Computed values

Ti2RuOs4Ge3 [R-3m] was studied in r²SCAN, where its formation energy equals -0.37 eV per atom.
Cd3Si13P12Cl10 [No. 157] was studied in r2SCAN+rVV10, where its formation energy equals -0.61 eV per atom.
Within r²SCAN, Be3Ni2U [No. 191] is found to have a formation energy of -0.20 eV per atom.
NaF6B [No. 2] was studied in r²SCAN, where its formation energy equals -2.38 eV per atom.
Ga2Mn3Y3B [No. 189] was studied in r²SCAN, where its formation energy equals -0.37 eV per atom.
NiTa4 [No. 87] was studied in GGA-PBE, where its formation energy equals -0.01 eV per atom.
Within r2SCAN+rVV10, RhAgP2Se6 [No. 15] is found to have a formation energy of -0.28 eV per atom.
AlPrO3 [No. 167] was studied in r²SCAN, where its formation energy equals -3.58 eV per atom.